Computed values

r2SCAN+rVV10 gives TlAgB<sub>2</sub>Cl<sub>8</sub> in #148 a formation energy of -1.1 eV per atom.
r2SCAN gives Rb<sub>2</sub>(H<sub>3</sub>PO<sub>4</sub>)(SeO<sub>4</sub>) in #7 a formation energy of -1.6 eV per atom.
r2SCAN+U predicts that Yb<sub>2</sub>RhWO<sub>6</sub> in #12 has a formation energy of -2.5 eV per atom.
r2SCAN+rVV10 predicts that PaSeCl<sub>2</sub> in #11 has a formation energy of -1.9 eV per atom.
r2SCAN gives LaRhCN in #129 a formation energy of -0.7 eV per atom.
r2SCAN predicts that LiAg2PdCl6 in P1 has a formation energy of -0.9 eV per atom.
r2SCAN predicts that W<sub>2</sub>RuB<sub>2</sub> in #128 has a formation energy of -0.3 eV per atom.
r2SCAN predicts that Ni<sub>8</sub>GaP<sub>2</sub> in #2 has a formation energy of -0.4 eV per atom.